Simulation summary

Crystal  System  Method  Remark  Result
gas-phase ion-pair formation e⁻ + 4-ClC6H4NH2 → C6H6N⁺ (SMILES Nc1cc[c]cc1) + Cl⁻ + e⁻  parent molecule: 4-chloroaniline  PBE0-D3(BJ)//ωB97X-D3(BJ)  not checked against measurements  0 K thermochemical limit for the reaction 8.17 eV
one Au atom on substrate-free monolayer 1H-TaS2 with an isolated O_S point defect in the top S sublayer  at the first-order saddle point of the penetration path  rev-vdW-DF2  -  sheet deformation energy 5.12 eV
diamond cubic elemental silicon  Cu on a lattice site, charge +1, spin 1, about C3v symmetry, nucleus: Si with 3 Si at 2.35 to 2.36 Å and 1 Cu at 2.42 Å, 2.42 Å from the atom with the most spin  DD-PBE0 on HSE06 geometries  the ground state is unsure  integrated spin magnetization in the atom's Voronoi volume 0.050 electrons
Si-N bond-breaking reaction in wet etching of silicon nitride (modeled as a Si(OH)3-NHSiH3 cluster) by aqueous OH⁻ with N(CH3)4⁺  associative route in 1 M pre-associated etchant with 3 extra explicit solvent waters  r2SCAN-D4/SMD//B3LYP-D4  this method missed its lab check; ωB97M-V's Si-N barriers are far below those from measured etch rates  Gibbs free energy barrier at 25 °C (largest rise from the reactants or any preceding minimum) 55.5 kJ mol⁻¹; per-bond log10 TST rate (rate in s⁻¹) for 1 M preassociated etchant at T = 25 °C 3.1